First-principles data

We ran PBE on Nb replacing Zr (NbZr) (site 2 of 2) in tetragonal HfZr₃O₈ in P-4m2, #115 (1/12 substitution) and found that its substitution energy is 3.3 eV.

When Ag replacing Bi (AgBi) in cubic yttrium platinum bismuth in F-43m, #216 (1/8 substitution) is calculated with r2SCAN (remark: doubtful), the substitution energy is 1.9 eV.